First-principles data

Sn2ZnRhSr in P4/nmm by r2SCAN meta-GGA => Sr 4d contribution to N(EF) in states per eV per Sr atom 0.36, Rh 4d contribution to N(EF) in states per eV per Rh atom 0.54, Zn 3d contribution to N(EF) in states per eV per Zn atom 0.008, Sn 5s contribution to N(EF) in states per eV per Sn atom 0.039, Sn 5p contribution to N(EF) in states per eV per Sn atom 0.42